When ruthenium silver aluminum arsenide (Ru2Ag2AlAs) (P4mm, #99) is calculated with PBEsol, the formation energy is 0.03 eV per atom.

When a sheet of TiSSe is calculated with MS2, the formation energy is -1.32 eV per atom.

We ran PBE+U on intermetallic Sr2Mg9Gd2Au7 (P-4m2, #115) and found that its formation energy is -0.50 eV per atom.

When intermetallic BaMnPbBi (Imm2, #44) is calculated with PBEsol (remark: doubtful: it includes the strain energy of another functional's geometry), the formation energy is -0.20 eV per atom.

When B2 lithium auride is calculated with PBE, the formation energy is -0.55 eV per atom.

When Ni4GeSi3 (P21, #4) is calculated with SCAN (remark: doubtful: it includes the strain energy of another functional's geometry), the formation energy is -0.47 eV per atom.

When intermetallic Pd3In5Al (P3m1, #156) is calculated with PW91 (remark: doubtful: it includes the strain energy of another functional's geometry), the formation energy is -0.39 eV per atom.

When iron gallium aluminum boride (Fe4GaAlB4) (Cmmm, #65) (ferromagnetic configuration) is calculated with PBE, the formation energy is -0.32 eV per atom.

When Li6Mn2GeF18 (P321) is calculated with PBE+U, the formation energy is -2.94 eV per atom.

When LiPb (β-brass type, Pm-3m) is measured, the formation enthalpy is -61.2 kJ/mol (298 K). When intermetallic LiPb (Fd-3m, #227) is calculated with PET-OMat-S (machine-learned potential), the formation energy is -0.19 eV per atom.

We ran PBE+D3(BJ) on ZrHf2S4Se2 (P3m1, #156) and found that its formation energy is -1.58 eV per atom.

As measured, CuSbS2 (Pnma) has a formation enthalpy of -119 kJ/mol (298 K, EMF). When CuSbS2 (copper antimony disulfide) (R3m, #160) is calculated with PET-OMAD-S (machine-learned potential), the formation energy is -0.06 eV per atom.

As measured, GaS (P63/mmc) has a formation enthalpy of -194.1 kJ/mol (298 K). When GaS (gallium(II) sulfide) (Fm-3m, #225) is calculated with PET-MAD-S 1.6 (machine-learned potential) (remark: doubtful: it includes the strain energy of another functional's geometry), the formation energy is -0.47 eV per atom.

When niobium zirconium nitride (Nb2ZrN3) (I4/mmm, #139) is calculated with PET-OMat-S (machine-learned potential), the formation energy is -1.24 eV per atom.

When TaSiC2 (P3m1, #156) is calculated with AM05 (remark: doubtful: it includes the strain energy of another functional's geometry), the formation energy is -0.01 eV per atom.

When TiSi5N8 (Pm) is calculated with PBE (remark: doubtful: it includes the strain energy of another functional's geometry), the formation energy is -1.19 eV per atom.

We ran PBE+U on lithium iron cobalt oxide (Li4Fe3CoO8) (C2/m, #12) and found that its formation energy is -1.90 eV per atom.

When InAl2P2As (P3m1, #156) is calculated with PBEsol, the formation energy is -0.38 eV per atom.

When K2BiNbO6 (P4/mmm) is calculated with PBEsol, the formation energy is -1.83 eV per atom.

We ran r²SCAN on Sr2RuFeO6 (P4/mmm) (remark: doubtful: it includes the strain energy of another functional's geometry) and found that its formation energy is -2.16 eV per atom.

We ran r²SCAN on GeBi2Se2Te2 (Imm2, #44) and found that its formation energy is -0.16 eV per atom.

We ran PBE on LaTi2S4I (P4/mmm, #123) and found that its formation energy is -1.42 eV per atom.

When intermetallic LuCo3Ag2 (P6/mmm, #191) is calculated with PET-OMat-S (machine-learned potential), the formation energy is 0.09 eV per atom.

When HfTiSi2 (Cmmm) is calculated with vdW-DF-cx, the formation energy is -0.53 eV per atom.

When magnesium zinc cadmium oxide (MgZn4CdO6) (C2, #5) is calculated with rSCAN (remark: doubtful: it includes the strain energy of another functional's geometry), the formation energy is -1.78 eV per atom.

We ran r2SCAN+rVV10 on zinc cadmium indium selenide (ZnCdIn4Se8) (C2, #5) (remark: doubtful: it includes the strain energy of another functional's geometry) and found that its formation energy is -0.72 eV per atom.

When strontium lead fluoride (SrPbF4) (P4/nmm, #129) is calculated with rev-vdW-DF2, the formation energy is -3.14 eV per atom.

We ran optB88-vdW on indium aluminum carbide (InAlC) (F-43m, #216) and found that its formation energy is 1.10 eV per atom.

We ran LDA on YCoO3 (yttrium cobaltite) (R-3c, #167) and found that its formation energy is -2.70 eV per atom.

We ran r2SCAN+D3(BJ) on silver copper fluoride (AgCuF2) (P4/mmm, #123) (remark: doubtful: it includes the strain energy of another functional's geometry) and found that its formation energy is -0.96 eV per atom.

When a sheet of HfSnSe4 is calculated with r²SCAN (remark: doubtful: it includes the strain energy of another functional's geometry), the formation energy is -0.93 eV per atom.

We ran r²SCAN on lithium vanadium niobium oxide (Li2VNbO6) (R-3, #148) (remark: doubtful: it includes the strain energy of another functional's geometry) and found that its formation energy is -2.53 eV per atom.